| formula | system | functional | result |
|---|---|---|---|
| N_i at the (113) twin boundary in TiSi2 (C54) | 2.79 solute atoms per nm², with a the shortest axis and c the longest | DFT-r2SCAN | shortest nitrogen-silicon distance 1.81 angstrom; shortest nitrogen-titanium distance 2.01 angstrom; Q_Bader of solute N -2.07 e; Δδn (normal expansion, relative to clean GB) 0.11 angstrom |
| N_i at the (011) twin boundary in NiSi (MnP structure) | 1.51 solute atoms per nm² | DFT-r2SCAN | shortest nitrogen-silicon distance 1.73 angstrom; shortest nitrogen-nickel distance 1.93 angstrom; Q_Bader of solute N -1.96 e; Δδn (normal expansion, relative to clean GB) 0.18 angstrom |